{"compound": "BaCo2Si", "space_group": "P63/mmc", "system": "-2.4% equibiaxial strain in (0001)", "method": "HSE12", "net magnetic moment μ [μB/atom]": 0.93}
{"compound": "Sn2V2SSe7", "space_group": "P3m1", "system": "fixed Ti2V2SSe7 cell", "method": "HSE06+D3(BJ)", "net magnetic moment μ [μB/atom]": 0.18}
{"compound": "FeTaNbO6", "space_group": "Cm", "system": "up-up-down spin configuration", "method": "LDA", "net magnetic moment μ [μB/atom]": 0.15}
{"compound": "BaCrMoO6", "space_group": "Cm", "method": "HSE06", "net magnetic moment μ [μB/atom]": 0.22}